Calculated properties

rev-vdW-DF2 run on O2 adsorbed on Rh(211) precovered with 2.8 CH2CHCH2 per nm², 1.07 nm² cell finished: closest O(ads)–Rh(surf) contact = 1.94 Å, r(O–O) within the adsorbate = 1.39 Å